1. rhombohedral NaICl₂ (R3̄m, No. 166): DFT (LDA) hole mass (harmonic mean over directions) 1.300 m_e